Computed values

RPBE run on grain boundary diffusion of Ru along the Σ5 (210)[001] symmetric tilt grain boundary in fcc Cu (remark: the same calculation in r2SCAN missed its lab check) finished: migration barrier of the pair of substitutional Ru and a vacancy on Cu sites (along [001]) = 0.52 eV, migration barrier of the pair of substitutional Ru and a vacancy on Cu sites (along [1-20]) = 0.63 eV, migration barrier of the Ru interstitial or interstitialcy (along [001]) = 0.93 eV, migration barrier of the Ru interstitial or interstitialcy (along [1-20]) = 1.21 eV